DFT results

The band of the Si-O stretch of O bonded to Ga and Si (mixed with the Ga-O stretch of O bonded to Ga and Si; one mode per cell) at the reacting site before the step Ga-O-H* + HfCl4 → Ga-O-HfCl3* + HCl (earlier: GaMe3 binds at O-H and loses Me as CH4, then H2O replaces the grafted group's Me with OH, releasing CH4 (twice)) on α-cristobalite SiO₂(101) surface with 4.9 single silanol groups per nm² (1.6 nm² cell) was studied in rev-vdW-DF2, where its average length of the stretching bonds equals 1.607 Å.